DFT results

- AlB₄C₄Li (Cmce, orthorhombic): HSE06 calculated E_g 1.8 eV
- YbSc2S4 (Pnma): HSE06 calculated E_g 0.9 eV